DFT (r2SCAN) gives La4Re6O19 (No. 197) an E_f of -2.47 eV per atom.